Simulation summary

With r2SCAN+rVV10, we obtain for (1-ethyl-1,4-cyclohexadiene)(ethylbenzene)ruthenium adsorbed on a full inhibitor layer of butylphosphonic acid (bound by BuPO3H2 + OH* → PC4H10O3* + H2O; 0.7 per nm²) on methylated amorphous SiO2 as a model for SiOCH, with 2.8 Si–CH3 nm⁻² and 1.4 OH nm⁻² (1.45 nm² cell) (remark: not checked against measurements; one patch of a glass that a learned potential made; the slab may have a lower form) an energy change on adsorption of the intact molecule (negative if bound) of -0.88 eV. Calculations on (2,4-dimethylpentadienyl)(ethylcyclopentadienyl)ruthenium adsorbed on a full inhibitor layer of butylphosphonic acid (bound by BuPO3H2 → PC4H10O3* + ½ H2; 5.7 per nm²) on bare ruthenium(0001) (1.57 nm² cell) with r2SCAN+rVV10 (remark: not checked against measurements; the reference layer relaxed to a lower form) yield an energy change on adsorption of the intact molecule (negative if bound) of -0.60 eV. With r2SCAN+rVV10, we obtain for MoCl5 adsorbed on a full inhibitor layer of trimethoxy(propyl)silane (bound by Si(nPr)(OMe)3 → SiC5H13O2* + CH2O* + ½ H2; 2.0 per nm²), less one molecule per cell, on bare tungsten(110) (1.48 nm² cell) (remark: not checked against measurements; the reference layer relaxed to a lower form) an energy change on adsorption of the intact molecule (negative if bound) of -6.79 eV. Calculations on MoCl5 adsorbed on a full inhibitor layer of butanethiol (bound by BuSH + OH* → C4H9S* + H2O; 4.1 per nm²) on amorphous WO3 with 4.1 OH per nm² (a model of tungsten's native oxide) (1.46 nm² cell) with optB88-vdW//r2SCAN+rVV10 (remark: not checked against measurements; one patch of a glass that a learned potential made) yield an energy change on adsorption of the intact molecule (negative if bound) of -0.85 eV. Calculations on MoCl5 adsorbed on a full inhibitor layer of pivalic acid (bound by tBuCOOH → C5H9O2* + ½ H2; 3.9 per nm²), less one molecule per cell, on TiN (100), bare (1.78 nm² cell) with rev-vdW-DF2//r2SCAN+rVV10 (remark: not checked against measurements; the adsorbed precursor is ionized, so this holds only at about one per cell) yield an energy change on adsorption of the intact molecule (negative if bound) of -1.30 eV. Calculations on tricarbonyl(cycloheptatriene)molybdenum adsorbed on a full inhibitor layer of acetylacetone (enol) (bound by Hacac + OH* → C5H7O2* + H2O; 3.6 per nm²), less one molecule per cell, on amorphous Al2O3 with 7.2 OH per nm² (1.11 nm² cell) with r2SCAN+rVV10 (remark: not checked against measurements; one patch of a glass that a learned potential made; the slab has a lower form) yield an energy change on adsorption of the intact molecule (negative if bound) of -0.73 eV. Calculations on MoCl5 adsorbed on a full inhibitor layer of aniline (bound by aniline + OH* → C6H6N* + H2O; 2.7 per nm²) on amorphous TiO2 with 4.1 OH per nm² (1.46 nm² cell) with HSE06-D3(BJ)//r2SCAN+rVV10 (remark: not checked against measurements; includes a rearrangement of the surface; its electronic state is in doubt; one patch of a glass that a learned potential made) yield an energy change on adsorption of the intact molecule (negative if bound) of -1.70 eV. Calculations on trichloro(cyclopentadienyl)hafnium adsorbed on amorphous Si3N4 with 4.3×10¹⁴ cm⁻² NH2 and 4.3×10¹⁴ cm⁻² NH (1.16 nm² cell) with r2SCAN+rVV10 (remark: not checked against measurements; one patch of a glass that a learned potential made; the slab has a lower form) yield an energy change on adsorption of the intact molecule (negative if bound) of -1.48 eV.